With HSE06 + spin-orbit coupling, we obtain for free holes in LuCsS$_2$ [R-3m, No. 166] a thermoelectric power (TEP) at 600 K with doping of 1e+18 per cubic centimetre of 630 μV K⁻¹, a thermoelectric power (TEP) at 600 K with doping of 1e+19 per cubic centimetre of 433 μV K⁻¹, a thermoelectric power (TEP) at 600 K with doping of 1e+20 per cubic centimetre of 246 μV K⁻¹ and a thermoelectric power (TEP) at 600 K with doping of 1e+21 per cubic centimetre of 109 μV K⁻¹.

Calculations on conduction electrons in PdHgP$_2$O$_7$ [C2/c, No. 15] with HSE06 + spin-orbit coupling yield a thermoelectric power (TEP) at 600 K with doping of 1e+18 per cubic centimetre of -699 μV K⁻¹, a thermoelectric power (TEP) at 600 K with doping of 1e+19 per cubic centimetre of -501 μV K⁻¹, a thermoelectric power (TEP) at 600 K with doping of 1e+20 per cubic centimetre of -305 μV K⁻¹ and a thermoelectric power (TEP) at 600 K with doping of 1e+21 per cubic centimetre of -122 μV K⁻¹.